Computed values

dicobalt hexacarbonyl tert-butylacetylene adsorbed on bare RuAl(110), coverage 1.00 per nm², intact / r²SCAN+rVV10 (remark: at best metastable, as a reacted form is lower in r2SCAN+rVV10) / minimum Co-Ru distance between adsorbate Co and surface Ru: 2.63 Å / minimum Co-Al distance between adsorbate Co and surface Al: 2.57 Å / minimum C-Ru distance between adsorbate C and surface Ru: 1.97 Å / minimum C-Al distance between adsorbate C and surface Al: 2.22 Å / minimum O-Ru distance between adsorbate O and surface Ru: 2.18 Å / largest Co-C bond length change, adsorbed minus free molecule: 0.286 Å
clean Si(111)-2×2 with adatoms, reaction H2O(g) → OH* + H* (dissociative adsorption; OH goes to the Si adatom and H to the Si rest atom) at an adatom and the nearest rest atom (bare Si and bare Si), 1.54 nm² supercell / rev-vdW-DF2//r²SCAN+rVV10 (remark: r2SCAN+rVV10 missed its lab check on barriers) / Ea (from the adsorbed state): 0.17 eV / energy of the activated complex with the isolated reactants taken as zero: -0.17 eV / activation barrier for the reverse reaction: 2.08 eV
amorphous In-Ga mixed oxide with a molar In-to-Ga ratio of 1:5, Ga atom (with a share of the trapped electrons; neighbours O at 1.84, 1.87 and 1.93 Å; nearest metal Ga at 2.43 Å; 4.58 Å from the defect) at an O vacancy holding one H (charge -1; as H on metal; the missing O was bonded to 3 Ga; nearest metals Ga at 1.9 Å, Ga at 2.0 Å, Ga at 2.6 Å, Ga at 3.2 Å and Ga at 3.4 Å) / r2SCAN (remark: such values missed their lab check; a learned potential made the glass; metals trap two of the electrons, and in HSE06 such forms are almost never as stable as charge +1) / ⁷¹Ga quadrupole coupling C_Q (eQV_zz/h): 21.2 MHz / EFG asymmetry parameter η: 0.60
rutile tin(IV) oxide in P4_2/mnm, tetragonal, Mg dopant on a Sn site, charge -1, spin 1/2, about Cs symmetry, nucleus: Sn with 6 O at 2.06 to 2.07 Å, 4.82 Å from the atom with the most spin, mean of 2 alike / HSE06 (remark: the isotropic part lacks core polarization) / principal ¹¹⁹Sn hyperfine coupling constant of smallest magnitude: 11.7 MHz / A(¹¹⁹Sn) principal value (middle in magnitude): 13.8 MHz / tin-119 hyperfine tensor eigenvalue with the largest absolute value: 13.9 MHz
cubic columbium carbide in Fm-3m, cubic, Al diffusing by the vacancy mechanism, substituting for Nb, as a complex with a vacant Nb site / RPBE on r²SCAN geometries (remark: not checked against measurements; the ideal crystal is unstable in this method) / Eb(solute–vacancy), with Eb > 0 for attraction: -0.06 eV
β-Si3N4(0001) (6.0 NH2/nm², 6.0 NH/nm²), C atom (in C5H7O2, which has no bond to the surface; bonded to H and 2 C) of reacted acetylacetone (enol) (split into C5H7O2 (with no bond to the surface) and H (on N)), 0.67 nm⁻² coverage / r²SCAN ΔSCF on r²SCAN+rVV10 geometries (remark: its lab check passed, but had no case like this; other products may be lower) / C 1s binding energy (referenced to the vacuum level of the adsorbate-free surface, calibrated to one measured line): 287.65 eV
a-InGaZnO4 obtained at a quenching rate of 270 K ps⁻¹, O atom (bonded to 2 Ga and 1 Zn; 3.10 Å from the defect) at interstitial H (charge -1; as H on metal; nearest metals In at 1.7 Å, Zn at 3.0 Å, Ga at 3.2 Å, Zn at 3.4 Å and Zn at 3.5 Å) / LAK on r²SCAN geometries (remark: such values missed their lab check; a learned potential made the glass; usually not the lowest form at this charge) / ¹⁷O quadrupolar coupling constant C_Q: 5.03 MHz
gas-phase reaction ReCp(vtms)(CO)2 → ReCp(vtms)(CO) + CO, vtms: vinyltrimethylsilane / ωB97M-V//PBE0-D3(BJ) (remark: not checked against measurements) / bond dissociation enthalpy (BDE) at 298 K: 204.3 kJ/mol / ΔGr at 298 K and 1 bar: 163 kJ/mol / ΔGr at 500 K and 1 bar: 133 kJ/mol / ΔGr at 700 K and 1 bar: 103 kJ/mol
e + IrH2F → F + IrH2+ + 2e (dissociative ionization, gas phase) / B2GP-PLYP-D3(BJ)//ωB97X-D3(BJ) (remark: not checked against measurements) / 0 K thermochemical limit for the reaction: 12.78 eV
hexagonal Pt3Zr, structure optimized with r2SCAN / PBEsol / ρλ along the a axis at constant λ: 90.2 ×10⁻¹⁶ Ω m² / c-axis ρ₀λ figure of merit in the constant-mean-free-path approximation: 41.8 ×10⁻¹⁶ Ω m² / resistivity-mean free path product ρλ in the constant-λ approximation (from the orientationally averaged conductivity): 65.1 ×10⁻¹⁶ Ω m²
monoclinic (P21/c) ZrO2 with Sc on 12.5% of the cation sites and F on 6.25% of the anion sites, stress-free, one quasi-random Zr28Sc4O60F4 cell / PBEsol (remark: not checked against measurements) / shortest pseudocubic lattice parameter: 5.138 Å / intermediate edge length of the pseudocubic cell: 5.187 Å / longest pseudocubic axis: 5.306 Å
model of the nitrided Si(001)–SiO2 interface, O atom (bonded to 2 Si at 1.60 to 1.61 Å with an angle of 133°; 5.4 Å into the amorphous SiO2 from the interface) in a stack / HSE06 (remark: one small model of the interface) / ground-state intrinsic atomic orbital charge q_IAO of O: -0.92 e
short-circuited V/BaTiO3/V heterostructure (tetragonal P4mm film, all layers (001)-oriented), 16 cation planes thick, ending in TiO2 below and BaO above, bcc V strained to fit the film, abrupt single-domain model, polarized away from the top interface, reached by spontaneous reversal from the opposite polarity / LDA on r²SCAN+rVV10 geometries (remark: not checked against measurements; the electrode is strained by up to 5.9%; carriers spilled into the film in r2SCAN+rVV10, so barriers and fields reflect a pinned band edge, not the interface) / internal electric field along the film normal (positive along the polarization): 1.4 MV/cm
a-SiO2 with OH coverage of 4.1 nm⁻², Zr atom (in C8H26N4Zr; bonded to 4 N, and to 2 O of the surface) of reacted Zr(NMe2)4 (turned into C8H26N4Zr (with H2 from the slab, on O)), 0.69 nm⁻² coverage / PBEsol ΔSCF on r²SCAN+rVV10 geometries (remark: not checked against measurements; one small patch, and a learned potential made the glass; the surface is metastable, as it has a lower form; other products may be lower; less sure for a transition metal in a compound) / core-level Zr 3d5/2 binding-energy shift (relative to Zr bonded to 4 N in gaseous Zr(NMe2)4): 1.28 eV
hydrogenated a-SiCN containing 39 atom % H (Si36N22C28H54 supercell), reaction Si-C + CH3OH → Si-OCH3 + H-C of one molecule with one Si-C bond, a single 1.96 Å bond, picked for its low TS energy, between the attacked Si (bound to 1 N, 3 C) and the leaving C (bound to 1 H, 3 Si, angles to the bond 102°, 111°, 121°) / PBE0-D3(BJ) on r²SCAN+rVV10 geometries (remark: not checked against measurements; the glass is a bond-switching model) / initial-state energy (molecule next to the bond) referenced to the free gas and the bare glass: -0.26 eV
O vacancy with added N near the interface of amorphous HfO2 on monolayer WSe2, d_int = 2.0 Å (in a-HfO2, from interface #1) / r²SCAN+rVV10 (remark: one site in one model; one charge is only metastable; includes a wider rearrangement of the stack; the same calculation in HSE06 missed its lab check) / CTL (+1/-1) referenced to the VBM of single-layer WSe2: -0.13 eV
isolated N⁰–In⁰ atom pair, for the lowest-energy unrestricted determinant found / scalar-relativistic r²SCAN / spin-squared expectation value ⟨S²⟩ at 0.15 Å: 0.00 / spin-squared expectation value ⟨S²⟩ at 0.2 Å: 0.00 / spin-squared expectation value ⟨S²⟩ at 0.25 Å: 0.00 / spin-squared expectation value ⟨S²⟩ at 0.3 Å: 0.00 / spin-squared expectation value ⟨S²⟩ at 0.35 Å: 0.00 / spin-squared expectation value ⟨S²⟩ at 0.4 Å: 0.00
H2O + In(OH)2(NHIn(OH)2(H2O))(H2O) → In(OH)2(NH2)(H2O) + In(OH)3(H2O) in aqueous solution, pure water as a continuum only, non-dissociated solutes at 1 mol/L / PBE0-D3(BJ)/SMD//B3LYP-D4 (remark: checked against only a few measurements) / Gibbs free energy of reaction at 25 °C: -0.3 kJ/mol
antipolar orthorhombic (Pbca) Hf0.5Zr0.5O2 with Y on 6.25% of the cation sites and compensating vacancies on 1.56% of the O sites, clamped to the polar phase's (111) plane at +3% biaxial strain, in its own lowest orientation, one quasi-random Hf15Zr15Y2O63 cell / PBEsol (remark: not checked against measurements) / total energy difference with respect to the Pca2_1 ferroelectric film: -2.1 meV per formula unit
diffusion of the Mo self-interstitial in bulk C11b MoSi2 / PBEsol (remark: not checked against measurements) / migration energy: 1.23 eV
bare Ru(0001) slab, reaction [CHO2]* + Ru(tmm)(CO)3 → [CHO2]Ru(tmm)(CO)2* + CO (Ru(tmm)(CO)3 = tricarbonyl(trimethylenemethane)ruthenium) at a full inhibitor layer of HCOOH (bound by HCOOH → CHO2* + ½ H2; 7.6 per nm²), less one molecule per cell,, 1.57 nm² supercell, gas pressure 10 Pa / transition-state theory on rev-vdW-DF2//r²SCAN+rVV10 (remark: not checked against measurements; from a constrained structure, not a true saddle; the final products' energy is unknown; with estimated vibrations) / log10(net TOF / s⁻¹) at 150 °C, without competing reactions: -26.1 / log10(net TOF / s⁻¹) at 250 °C, without competing reactions: -21.4 / log10(net TOF / s⁻¹) at 350 °C, without competing reactions: -18.1
formation of RuF4* and SiFI3* from RuF5* and SiI3* on the Ru/Si-terminated (110) facet of CsCl-structured RuSi / RPBE//rev-vdW-DF2 (remark: only an estimate, as no saddle converged; further bonds break past the saddle) / activation barrier with respect to the separately adsorbed reactants: 1.05 eV
AlN(0001) with 75% F coverage relative to the top-layer Al sites, Cl atom (in AlCl2; bonded to Al) of reacted AlCl3 (split into AlCl2 (on Al and F) and Cl (on Al)), 1.00 nm⁻² coverage / r²SCAN on r²SCAN+rVV10 geometries (remark: the slab has an unscreened polarization field; other products may be lower) / Bader charge on Cl in the ground state: -0.75 e / net Bader charge of the core-ionized chlorine atom, core-hole charge included: 0.09 e / core-hole-induced increase in the adsorbate's Bader electron count (overestimates CT): 0.12
gaseous SnH2(PMe3), name: dihydrido(trimethylphosphine)tin / ωB97M-V//ωB97X-D3(BJ) / Sn 5p character of the orbital vacated on vertical ionization: 56 % / Sn 5s character of the orbital vacated on vertical ionization: 24 % / H 1s character of the orbital vacated on vertical ionization: 14 % / rms radius of the hole orbital for vertical ionization: 1.9 Å